Within SCAN, LiY2Ru (P4/mbm) is found to have a formation energy per atom of -0.18 eV atom⁻¹.